Simulation summary

As4 Ga4 In1 P1 [#82]
functional: DFT (PBE)
remark: doubtful: it includes the strain energy of another functional's geometry
enthalpy of formation: -0.32 eV per atom